Calculated properties

Within HSE06, the (100) surface of PdAu4In (space group C2/m) (4.3 Å film) is found to have a work function of 4.99 eV.
Within PBEsol, Fe on the Co site in full-Heusler Co2MnGe (1 in every 16 substituted) is found to have an average DOS within approximately ±0.4 eV of the Fermi level of 0.441 states/eV per atom, an electron spin polarization in an energy window around E_F of 65.79 %, a net spin magnetisation per cell of 39.01 Bohr magnetons and a largest single-site spin moment (m_max) of 2.971 Bohr magnetons.
Within HSE06+D3(BJ), a 2D sheet of HBiSe2O6 (space group Cmc2_1) (3 monolayers) is found to have a computed band gap E_g of 3.48 eV.
The (100) surface of Y4SiGeS2 (space group I-4m2) (5.6 Å film) was studied in optB88-vdW (remark: doubtful: it includes the strain energy of another functional's geometry), where its γ_surf equals 0.93 J m⁻².
Al on the Ga site in Ga2Sc5Te (space group Fmmm) (1 in every 8 substituted) was studied in LDA, where its average DOS within approximately ±0.4 eV of the Fermi level equals 1.192 states/eV per atom.
Y2VIrRh2 (space group C2/m) was studied in PBEsol, where its formation energy per atom equals -0.73 eV atom⁻¹.
Within PBEsol, WMnBaO6 (space group P312) is found to have an orientationally averaged effective hole mass (harmonic average) of 1.713 m0, a VRH shear modulus G of 40.93 GPa, a Young's modulus E in the Hill approximation of 108.3 GPa, an elastic constant C11 of 210.2 GPa, an elastic constant C12 of 100.5 GPa and an elastic constant C13 of 60.02 GPa.
MgZr4Cu (space group P4/mmm) was studied in EAM (force field), where its VRH shear modulus G equals 32.83 GPa, its Young's modulus E in the Hill approximation equals 88.51 GPa, its elastic constant C11 equals 132.6 GPa, its elastic constant C12 equals 66.53 GPa, its elastic constant C13 equals 90.90 GPa and its elastic constant C33 equals 112.5 GPa.
the AlZr2Si2(100) surface (space group Immm) (5.8 Å thin film) was studied in LDA (remark: doubtful: it includes the strain energy of another functional's geometry), where its γ_surf equals 2.14 J m⁻².
ZrSc4Mg (space group P4/mmm) was studied in r²SCAN, where its unit-cell edge length a equals 3.245 Å and its cell length c equals 13.73 Å.
Cd on the Mg site in Zn2HfMg (space group Fm-3m) (1 in every 8 substituted) was studied in MS0, where its average DOS within approximately ±0.4 eV of the Fermi level equals 0.323 states/eV per atom.
The (100) surface of Mg2Cd2ZnS5 (space group Imm2) (4.0 Å film) was studied in HSE06, where its ionization potential (IP) equals 6.78 eV.